Simulation summary

Task: estimate the MACE-MPA-0+D3(BJ) (machine-learned potential) result for CdAgPO4 in Cmcm.
Answer: formation energy from the elements -1.70 eV per atom

Q: What does GGA-PBEsol give for BaSrReSnO6 in P3m1 (remark: doubtful: it includes the strain energy of another functional's geometry)?
A: The formation energy from the elements is -1.99 eV per atom.